Calculated properties

1. LiIn2Ga4 (Fmmm): r²SCAN formation energy -0.06 eV atom⁻¹
2. CuSiP (R3m): HSE formation energy -0.04 eV atom⁻¹
3. Tl2CuAsO4 (P2_1/c): r2SCAN+U formation energy -1.16 eV atom⁻¹
4. DyMg7 (I4/mmm): r²SCAN formation energy -0.04 eV atom⁻¹